Calculated properties

## BrCl₂RbSr (P4/mbm)
evGW0@r²SCAN results
computed min. direct gap: 7.574 eV